| formula | symmetry | system | theory | density of states within about 0.4 eV of the Fermi energy [states/eV per atom] |
|---|---|---|---|---|
| tetragonal ZrPd6In | P4/mmm | - | hybrid DFT (HSE06) | 0.191 |
| Ti4CuAl3 | P3m1 | - | GAM | 0.912 |
| trigonal Ba3Cu4P4 | P-3m1 | boron incorporated on the phosphorus sublattice (3-fold site), 1-in-12 replacement | HSEsol | 0.396 |
| orthorhombic LaPd4Zn | Cmmm | neutral lanthanum self-interstitial, 36-atom supercell | r2SCAN+SOC | 0.367 |